Simulation summary

* the gas-phase dissociative ionization e⁻ + ReH3 → ReH2⁺ + H + 2 e⁻: B2GP-PLYP-D3(BJ)//ωB97X-D3(BJ) (remark: not checked against measurements; a ground state's spin is unsure) thermochemical threshold energy at 0 K 10.08 eV
* isolated neutral Rb–Cd atom pair, minimum-energy electronic state among those found: scalar-relativistic r²SCAN energy of the next electron configuration found above the lowest (2 Å apart) 0.29 eV, energy of the next electron configuration found above the lowest (2.2 Å apart) 0.16 eV, energy of the next electron configuration found above the lowest (2.4 Å apart) 0.03 eV, energy of the next electron configuration found above the lowest (2.6 Å apart) 0.10 eV, energy of the next electron configuration found above the lowest (2.8 Å apart) 0.25 eV, energy of the next electron configuration found above the lowest (3 Å apart) 0.39 eV
* solid ruthenium (P63/mmc), etch reaction Ru(s) + 3 HCOOH(g) → Ru(HCOO)3(g) + 1.5 H2(g): RPBE//r²SCAN+rVV10 (remark: only r2SCAN+rVV10 has a lab check's verdict) overall reaction energy per atom removed 2.66 eV
* bare rutile SnO2(110), ordered monolayer of the thiol C12H26S (R-SH → RS* + H*, R = dodecyl, H* on a surface anion), 3.11 molecules per nm², 2 per cell: BEEF-vdW on rev-vdW-DF2 geometries (remark: this kind of calculation missed its lab check; sensitive to the slab's thickness; such changes were mostly too negative) change in work function on coating (the step in the vacuum level, with no band bending) -1.36 eV
* a-Ru₈₀C₂₀, liquid-quenched: PBEsol (remark: not fully relaxed; a learned potential made the glass) shortest distance from C to the nearest C 2.65 Å, shortest distance from C to the nearest Ru 1.92 Å, shortest distance from Ru to the nearest Ru 2.29 Å
* amorphous In-Ga-O with In:Ga = 2:1, 13 O atoms (those within 4 Å of the defect) at interstitial H (charge -1; as H on metal; nearest metals In at 1.9 Å, In at 1.9 Å, Ga at 2.5 Å, Ga at 2.6 Å and In at 3.2 Å): r2SCAN (remark: not checked against measurements; a learned potential made the glass; usually not the lowest form at this charge; includes a lasting rearrangement of the glass; without the cell's charged background, about 0.2 eV higher per unit of positive charge) mean initial-state O 1s binding-energy shift (relative to the same atoms without the defect) -0.13 eV
* breakup of surface-bound CH₂C(O)CHC(CH₂)O into an adsorbed CH₂CCHC(CH₂)O fragment and one oxygen adatom on the scandium/silicon-terminated (010) face of ScSi (c the shortest axis, b the longest): harmonic transition-state theory on RPBE//rev-vdW-DF2 (remark: the program warned about an electronic state) log10 of the backward rate constant in s⁻¹ (300 °C, per site at unit coverages) -3.2
* the gas-phase reaction AuMe(SMe2) → AuMe + Me2S: a collision-limit estimate on ωB97M-V//PBE0-D3(BJ) (remark: not checked against measurements) log10 of an upper bound on the high-pressure rate constant in s⁻¹ (200 °C) 2.6, log10 of an upper bound on the high-pressure rate constant in s⁻¹ (300 °C) 5.1, log10 of an upper bound on the high-pressure rate constant in s⁻¹ (400 °C) 6.9